| crystal | space group | system | theory | remark | mean electron mass [electron masses] |
|---|---|---|---|---|---|
| B2NP | Cmm2 | - | GFN1-xTB (tight binding) | - | 0.79 |
| SnGeSi2O8 | Immm | - | DFT-PBE | - | 0.31 |
| NbVMoO8 | Cm | +1% [001] uniaxial strain | DFT-r2SCAN | - | 1.26 |
| BaSnZr2O6 | I-42m | - | DFT-PBEsol | doubtful | 0.51 |
| Sc2Ge2S5 | P-3m1 | - | DFT (LDA) | - | 0.36 |
| Ba2AlTaO6 | P4/mmm | - | RPBE | doubtful | 0.43 |
| anosovite-type Ta3N5 | - | +0.8% (001) biaxial strain | DFT-PBE | - | 0.43 |
| MgCd2Zn3O6 | P3m1 | -1% (0001) biaxial strain | PBE+D3(BJ) | doubtful: the gap is so narrow that the bands may be inverted | 0.12 |
| HfSi3C4 | P-4m2 | - | MS2 | - | 0.39 |
| 3R-CuInO2 | - | +1% biaxial strain parallel to (10-10), zero out-of-plane strain | DFT-PBEsol | doubtful: the gap is so narrow that the bands may be inverted | 0.48 |
| SnWO5 | Pm | -0.5% (001) biaxial strain | DFT-PBE | - | 0.48 |
| ScInAlN3 | P3m1 | +5.4% shear strain between [1-100] and [0001] | DFT-PBE | - | 0.48 |
| Zr3TiO8 | Amm2 | - | optB88-vdW | - | 2.37 |
| CaB2PtO6 | R-3 | +0.5% (10-10) biaxial strain | DFT-PBE | doubtful | 2.81 |
| GaB3N2P2 | Pmm2 | pressurized to 4 GPa | DFT (LDA) | - | 0.44 |
| HgZnS2 | P3m1 | +2% (11-20) biaxial strain | DFT-PBE | - | 0.07 |